aqueous cleavage of the Si-N bond of Si(OPO(OH)2)(OH)2-NHSiH3 (a cluster model of nitride in phosphoric acid) by water (helped by H3PO4), plus 3 explicit H2O, etchant conc. 1 M, proceeding associatively by ωB97M-V/C-PCM//B3LYP-D4 (remark: this method missed its lab check; the change with temperature is unreliable; ωB97M-V's Si-N barriers are far below those from measured etch rates) -> common logarithm of the transition-state theory (TST) rate per bond per second in 1 molar etchant at 80 °C 7.4, common logarithm of the transition-state theory (TST) rate per bond per second in 1 molar etchant at 160 °C 6.2
Heusler LiAg2In (Fm-3m), DFT-r2SCAN optimised crystal structure by r2SCAN + Boltzmann transport with a constant mean free path (remark: not checked against measurements) -> transverse Lorentz-force magnetoresistance Δρ/ρ (mean over three axes, B × MFP = 100 T nm) 0.83 %, transverse Lorentz-force magnetoresistance Δρ/ρ (mean over three axes, B × MFP = 1000 T nm) 21 %, orbital Δρ∥/ρ0 averaged over three axes at Bℓ = 100 T·nm 0.32 %, orbital Δρ∥/ρ0 averaged over three axes at Bℓ = 1000 T·nm 9.6 %
Ir(111)-supported Au5 cluster, lowest in energy among the heaped or upright isomers by r2SCAN+rVV10 -> shortest Au-Au internuclear distance in the cluster 2.73 Å, shortest distance to a surface Ir atom 2.69 Å, sum of the Bader charges of the cluster atoms -0.31 e, net spin magnetization of the cluster by Hirshfeld partitioning 0.0 μB, binding energy of the cluster to the surface, relative to the free cluster in the same frozen geometry (positive if bound) 10.00 eV
Al2O3 (amorphous, 7.2 surface OH per nm²), Br atom (bonded to Al of the surface) of reacted SiBr4 (split into Br3HOSi (with OH from the slab, with no bond to the surface) and Br (on Al)), adsorbed at an areal density of 0.90/nm² by HSE06 ΔSCF on r2SCAN+rVV10 geometries (remark: not checked against measurements; one small patch, and a learned potential made the glass; the surface is metastable, as it has a lower form; other products may be lower) -> ΔEB(Br 3d5/2) relative to Si-bonded Br in SiBr4 gas -2.64 eV
surface reaction CHCO_ads → CH_ads + CO_ads over Ru(10-15) by r2SCAN+rVV10//rev-vdW-DF2 (remark: not checked against measurements) -> reaction energy relative to isolated adsorbed species, without coadsorbate interactions -0.86 eV
SiO2 (amorphous, 4.1 surface OH per nm²), Hf atom (in C6H16HfN2; bonded to 2 N, and to 2 O of the surface) of the adsorbed product of the step O-H* + O-Hf(NEtMe)3* → (O)2Hf(NEtMe)2* + HNEtMe (earlier: Hf(NEtMe)4 binds at O-H and loses NEtMe as HNEtMe), adsorbed at an areal density of 0.69/nm² by r2SCAN+rVV10 (remark: one small patch, and a learned potential made the glass; the surface is metastable, as it has a lower form; the product may have lower forms) -> length of the Hf–N bond 1.99 Å, shortest adsorbate–surface Hf–O distance 2.01 Å, maximum Hf–O bond distance to the substrate 2.03 Å, Δz above the uppermost heavy atom of the adsorbate-free surface 0.0 Å
amorphous InGaZnO4 (cooled at 270 K/ps), O atom (bonded to 1 In and 2 Ga; to 2 In and 2 Ga without the defect; 3.89 Å from the defect) at an O vacancy holding one H (charge +1; as H on metal; the missing O was bonded to 1 In, 1 Ga and 2 Zn; nearest metals Ga at 1.9 Å, Zn at 2.4 Å, Zn at 2.5 Å, In at 2.8 Å and Ga at 3.3 Å) by HSE06 on r2SCAN geometries (remark: such values missed their lab check; a learned potential made the glass) -> electric quadrupole coupling constant C_Q of the O-17 nucleus 4.85 MHz
amorphous InGaZnO_x (In/Ga/Zn molar ratio 10/1/1), In atom (neighbours O at 2.13, 2.16, 2.19, 2.22 and 2.24 Å; H at 1.94 Å; nearest metal In at 3.18 Å; 1.94 Å from the defect) at an O vacancy holding two H (charge 0; as two H on metals; the missing O was bonded to 3 In and 1 Zn; nearest metals In at 2.1 Å, In at 2.2 Å, Zn at 2.3 Å, In at 3.1 Å and In at 3.2 Å) by HSE06 ΔSCF on r2SCAN geometries (remark: not checked against measurements; a learned potential made the glass) -> In 3d core-level shift (CLS) from the mean In binding energy in the pristine film -0.23 eV
aqueous half-reaction [MoO2F2(H2O)2] + H⁺ + e⁻ ⇌ [MoOF2(OH)(H2O)2] by PBE0-D3(BJ)/SMD//B3LYP-D4 with no outer waters (remark: the same calculation in ωB97M-V/SMD missed its lab check; the method's mean absolute error on like measurements is 0.38 V; a structure keeps a stray imaginary mode) -> standard half-cell reduction potential versus SHE 0.09 V
hexagonal La7Rh3 (P63mc), DFT-r2SCAN optimised crystal structure by r2SCAN + Boltzmann transport with a constant relaxation time (remark: this method missed its lab check on Hall coefficients for a constant mean free path) -> weak-field ordinary Hall coefficient at 295 K with the magnetic field along the a axis 3.49 ×10⁻¹⁰ m³/C, ordinary Hall coefficient R0 in the low-field limit (T = 295 K, H ∥ c, negative for electrons) -0.046 ×10⁻¹⁰ m³/C, ordinary ⟨RH⟩ (295 K, B → 0, orientation average) 2.31 ×10⁻¹⁰ m³/C
gas-phase reaction GaMe2(SiH3) → GaMe(SiH3) + Me by a collision-limit estimate on r2SCAN-D4//PBE0-D3(BJ) (remark: not checked against measurements) -> upper bound on log10(k∞/s⁻¹) at 200 °C -13.5, upper bound on log10(k∞/s⁻¹) at 300 °C -8.0, upper bound on log10(k∞/s⁻¹) at 400 °C -4.2
orthorhombic HfO2 (Pca21), interstitial H atom paired with Mg on the Hf site, ground-state configuration in each charge state by HSE06 hybrid DFT (remark: not checked against measurements) -> relaxation volume at charge -1, Fermi level at the top of the valence band 2.1 Å³, relaxation volume in charge state -1 with the Fermi level at the conduction band minimum 0.7 Å³, rate of change of the formation energy with equibiaxial tensile strain in (001), charge -1, Fermi level at the top of the valence band -12 meV/%, slope of defect formation energy vs. tensile strain, uniaxial stress along [100], charge -1, Fermi level at the valence band edge 12 meV/%
dissociation of adsorbed CHNH into adsorbed HCN and H on Mo(321) by rev-vdW-DF2 -> TS N···H distance (bond cleavage) 1.31 Å, imaginary frequency of the transition state (magnitude, rigid slab) 1255 cm-1, net Bader charge of the adsorbate at the transition state -1.34 e, zero-point energy correction to the forward activation energy -0.22 eV
isolated neutral Cs–Os atom pair, lowest-energy state found, with respect to the isolated atoms by scalar-relativistic MP2 (remark: not checked against measurements; lacks spin-orbit coupling, which matters here) -> interaction energy ΔE_int at 2 Å 2.077 eV, interaction energy ΔE_int at 2.2 Å 0.418 eV, interaction energy ΔE_int at 2.4 Å -0.495 eV, interaction energy ΔE_int at 2.6 Å -0.971 eV
wurtzite GaN (P63mc), Mo on the Ga site, ground-state configuration in each charge state by HSE06 hybrid DFT (remark: not checked against measurements) -> relaxation volume at charge +2, Fermi level at the top of the valence band 5.5 Å³, relaxation volume in charge state +2 with the Fermi level at the conduction band minimum 17.7 Å³, rate of change of the formation energy with equibiaxial tensile strain in (001), charge +2, Fermi level at the top of the valence band -178 meV/%, strain derivative of the defect formation energy for uniaxial stress along [100] (tensile strain positive), charge state +2, EF at the VBM, minimum over defect orientations -65 meV/%, maximum strain derivative of the defect formation energy over orientations, uniaxial tension along [100], charge state +2, Fermi level at the VBM -51 meV/%
cubic C (Fd-3m), substitutional N atom, defect charge of -1 by r2SCAN meta-GGA -> distance of the nitrogen atom from its nominal lattice position 0.36 Å
anatase TiO2 with 2 Hf for Ti in 8 formula units, one quasi-random cell, stress-free, space group C2/m, the ideal anatase cell's axes a ≤ b by DFT-LDA (remark: the same calculation in PBEsol on the r2SCAN+rVV10 structure missed its lab check; functionals give different space groups) -> ε∞ along a 6.20, clamped-ion permittivity along the b axis 6.07, optical-frequency dielectric constant for E ∥ c 5.58
monoclinic (P21/c) Hf0.5Zr0.5O2 with La on 6.25% of the cation sites, compensating vacancies on 1.56% of the O sites and uncompensated vacancies on 3.12% of the O sites, stress-free, one quasi-random Hf15Zr15La2O61 cell by r2SCAN+rVV10 (remark: not checked against measurements) -> smallest pseudocubic lattice constant 5.114 Å, intermediate-length cell edge in the pseudocubic setting 5.244 Å, longest pseudocubic lattice parameter 5.269 Å
H/Si(001)-(2×1), band of the scissor of GeH2 bonded to two Si (one mode per cell) at the reacting site before the step H* + H* → H2(g) (with one atom from each of two neighbouring top atoms that aren't dimerised (SiH-H and GeH-H); each site atom also has an outer H), simulation cell of 2.4 nm² by DFT (PBEsol) (remark: not checked against measurements; rough, from few k-points) -> integrated IR absorption intensity per cell, summed over both in-plane polarisations 13 km/mol
one bismuth atom on free-standing monolayer 1H-MoSe2 with a vacancy of one molybdenum and all its six selenium neighbours by rev-vdW-DF2 on r2SCAN+rVV10 geometries (remark: the same calculation in r2SCAN+rVV10 missed its lab check; the empty opening is metastable) -> binding energy at the most stable site, relative to the free atom (positive = bound) 6.12 eV, energy relative to an adatom on the pristine sheet at its deepest site -5.72 eV
the gas-phase dissociation CF3CF2CHF2 → CHF2CFCF3 + F, parent molecule: 1,1,1,2,2,3,3-heptafluoropropane by r2SCAN-D4//ωB97X-D3(BJ) (remark: not checked against measurements) -> bond strength (BDE, 0 K) 4.81 eV
loss of one I atom from adsorbed SiI2CH3 to the surface, forming SiICH3* and I*, on Si-terminated Mo3Si(110) by harmonic transition-state theory on rev-vdW-DF2 (remark: this method missed its lab check on barriers) -> log10(kf/s⁻¹) at 200 °C 11.0, log10(kf/s⁻¹) at 300 °C 11.4, log10(kf/s⁻¹) at 400 °C 11.6, base-10 logarithm of the per-site reverse rate constant in s⁻¹ at 300 °C and unit coverages 11.2
gaseous SiHMe3, name: trimethylsilane by ωB97X-D3(BJ) -> Si–H distance (center to ligand) 1.494 Å, Si–C distance (center to ligand) 1.873 Å, θ_C-Si-C 110 deg, θ(C–Si–H) 109 deg
Ge(001)-(2×1) with all other surface sites capped by H, reaction Si3H8(g) → Si2H5* + SiH3* (dissociative adsorption) at the two atoms of one dimer (bare Ge and bare Ge), surface supercell of 2.56 nm² by HSE06-D3(BJ)//r2SCAN+rVV10 (remark: r2SCAN+rVV10 missed its lab check on barriers; one fragment hasn't reached its own site) -> activation barrier relative to the adsorbed state 0.21 eV, relative energy of the transition state (zero = separated reactants) -0.51 eV, effective energy barrier (largest climb from any state to any later state on the path) 0.21 eV